Formula, Symmetry, Case, lab value, Theory, Remark, Result
BaAl₂Se₄, P4/nbm, -, -, HSE, -, theoretical minimum direct band gap 4.08 eV
CrTeO3F3, R3, -, -, r2SCAN+U, the magnetic order is undecided, largest site-resolved magnetic moment 2.34 μB; μ_0M_s 0.00 T; energetic preference for ferromagnetism over the lowest-lying alternative ordering -0.3 meV per magnetic atom
Pb2CuTeO6, I4/m, -, -, r2SCAN+rVV10, -, average volume per atom 13 Å³/atom
CaAgBr₃, R3̄, -, -, optB86b-vdW, -, average volume per atom 29 Å³/atom
Na₂LiVO₄, I4̄2m, -, -, r²SCAN, -, net spin moment 0.0 μ_B/atom
Rb₇Fe₂F₁₁, C2/m, -, -, r2SCAN+U, -, average volume per atom 19 Å³/atom
TaMoTe₄, Pmn2₁, -, -, r2SCAN+rVV10, -, ρ 8.37 g/cc; energy relative to competing phases 6 meV per atom; atomisation energy per atom 4.42 eV per atom; density of states at the Fermi level 0.38 per eV per atom
chalcopyrite BeSiP₂, -, -, -, GGA-PBE, -, net spin moment 0.0 μ_B/atom
RbTlPbO2, P21/c, -, -, r²SCAN, -, E_form -1.1 eV per atom
BaCoAlO₄, Pm, -, -, r2SCAN+U, -, average volume per atom 15 Å³/atom
Cu₈In₂S₉, P3̄m1, -, -, r²SCAN, -, E_form -0.4 eV per atom
Ba₄Cu₂Fe₂O₉, C2, -, -, r²SCAN, -, E_form -2.0 eV per atom
LiCuZr₂S₄, P2/m, -, -, r²SCAN, -, E_form -1.5 eV per atom
LaPtCd₂, Cmcm, compare: mixture, -, RPBE, -, RPBE band gap 0.00 eV
K₂Ti₂O₅ (potassium dititanate), Fdd2, -, -, r2SCAN+U, -, E_form -2.8 eV per atom
BeHF, P2₁/c, -, -, r2SCAN+rVV10, -, net spin moment 0.0 μ_B/atom
K₂Au₂In, Immm, -, -, r²SCAN, -, E_form -0.3 eV per atom
Sc₂ReO₅, I4/m, spin-paired calculation, -, r²SCAN, -, ρ 6.46 g/cc; atomisation energy per atom 6.58 eV per atom
Gd2O, R-3m, -, -, r²SCAN, -, ρ 8.45 g/cc; atomisation energy per atom 5.59 eV per atom
NaLu₂NbO₆, Pnnm, -, -, HSE, -, theoretical minimum direct band gap 5.00 eV; ρ 6.97 g/cc; energy relative to competing phases 35 meV per atom
NaSrBi, Pnma, -, -, r2SCAN+rVV10, -, E_form -0.9 eV per atom
CrO₂(OH), P1, -, -, r²SCAN, -, net spin moment 0.0 μ_B/atom
RbVF₆, R3̄, spin-paired calculation, -, r²SCAN, -, theoretical minimum direct band gap 3.64 eV
TlBiTe₂ (thallium bismuth telluride), R3̄m, spin-paired calculation, TlBiTe2 (R-3m): density = 8.15 g/cm³ (X-ray density), r2SCAN+rVV10, -, ρ 8.00 g/cc; atomisation energy per atom 2.82 eV per atom